DFT results

1. interstitial hydrogen in amorphous indium aluminum oxide (In:Al = 2:1): r2SCAN (remark: a learned potential made the glass; not checked against measurements; in r2SCAN it would probably ionise first at some sites) standard deviation among sites of the lowest barrier to a single H jump between cations, q = -1 0.35 eV
2. interstitial H in amorphous Sn-Zn oxide (Sn:Zn = 1:2): r2SCAN (remark: a learned potential made the glass; not checked against measurements) standard deviation over sites of the lowest single-hop barrier for proton transfer to another O, charge +1 0.26 eV
3. interstitial H in amorphous In2O3 (in cells of 150 atoms): DD-PBE0 (remark: a learned potential made the glass; not checked against measurements) standard deviation over sites of the lowest single-hop barrier for proton transfer to another O, charge +1 0.25 eV
4. an O vacancy in amorphous In-W oxide (In:W = 14:1): HSE06 (remark: a learned potential made the glass; not checked against measurements) σ_sites of the minimum single-hop vacancy hopping barrier, q = +2 0.31 eV
5. V_O+H complex in a-SnZnO with Sn:Zn = 2:1: HSE06 (remark: a learned potential made the glass; not checked against measurements; in r2SCAN it would probably ionise first at some sites) standard deviation across sites of the minimum activation energy for a single hop of H from a metal to a hydroxyl, in the +1 charge state 0.59 eV
6. H interstitial in low-density amorphous InGaZnO4 (5.24 g/cm³): HISS (remark: a learned potential made the glass; not checked against measurements; in r2SCAN it would probably ionise first at some sites) standard deviation among sites of the lowest barrier to a single H jump between cations, q = -1 0.29 eV
7. Cl-doped amorphous In-Ga-O (one Cl_O, In:Ga = 1:5): r2SCAN (remark: a learned potential made the glass; not checked against measurements; a lower hop is often missed; one hop doesn't show how mobile it is; the sites that gave a value needn't be typical) σ(E_m,min) over sites, Cl single hop, q = +1 0.63 eV
8. Cl_i defect in amorphous In-Ga-Zn oxide, cation ratio In:Ga:Zn = 3:1:1: HSE06 (relaxed in HSE06) (remark: a learned potential made the glass; not checked against measurements; a lower hop is often missed; one hop doesn't show how mobile it is) σ(E_m,min) over sites, Cl single hop, q = -1 0.51 eV
9. interstitial H in amorphous In-Ga-Sn-Zn oxide (In:Ga:Sn:Zn = 2:1:1:2): HSE06 (remark: a learned potential made the glass; not checked against measurements; in r2SCAN it would probably ionise first at some sites) standard deviation among sites of the lowest barrier to a single H jump between cations, q = -1 0.27 eV
10. interstitial O in amorphous In-Ga oxide (In:Ga = 2:1): DD-PBE0 (remark: a learned potential made the glass; not checked against measurements; it may sooner change its charge at most sites; a lower hop is often missed) standard deviation over sites of the lowest single-hop barrier (charge 0, the O-O bond passes to another pair of O) 0.30 eV
11. F-doped amorphous In-Ga-O (one F_O, In:Ga = 3:1): HSE06 (relaxed in HSE06) (remark: a learned potential made the glass; not checked against measurements; a lower hop is often missed; one hop doesn't show how mobile it is) σ(E_m,min) over sites, F single hop, q = +1 0.53 eV